{"formula": "monoclinic HfO₂", "sg": "P2₁/c, #14", "case": "Ru dopant on a Hf site (Ru_Hf), charge +2, spin 1, about C1 symmetry, nucleus: Hf with 7 O at 2.03 to 2.23 Å, 3.43 Å from the atom with the most spin", "xc": "DD-PBE0 on HSE06 geometries", "remark": "hardly checked against measurements for such a metal; the isotropic part lacks core polarization", "¹⁷⁷Hf Fermi contact hyperfine interaction [MHz]": 5.92, "b(¹⁷⁷Hf) in A∥ = a + 2b [MHz]": 0.90}